Computed values

orthorhombic AlGa2B3N6 [Amm2], at 3 GPa by r²SCAN+D3(BJ) → calculated minimum direct band gap 2.628 eV
trigonal InAl5N6 [P31m] by HSE06@PBE → calculated minimum direct band gap 4.347 eV
cubic K2SnBr6 [Fm-3m], on the lattice of K2SeBr6 by GLLB-SC → calculated minimum direct band gap 2.536 eV
GeSe, 2D form by MS2 → calculated minimum direct band gap 0.991 eV